A C–O defect pair (C(Si)–O(N)) in beta-silicon nitride (q = -1, 3-fold coordinated N site, host N–Si bond lengths 1.73–1.74 Å) was studied in r2SCAN meta-GGA, where its mean Bader charge on 3 N atoms at 1.9 Å from the defect centre equals -1.90 e, its Bader atomic charge at a single Si site (distance to defect centre: 2.5 Å) equals 3.12 e, its Bader atomic charge at a single Si site (distance to defect centre: 2.6 Å) equals 3.12 e, its Bader atomic charge at a single Si site (distance to defect centre: 2.9 Å) equals 3.07 e, its Bader atomic charge at a single N site (distance to defect centre: 3.1 Å) equals -2.31 e and its Bader atomic charge at a single Si site (distance to defect centre: 3.2 Å) equals 3.07 e.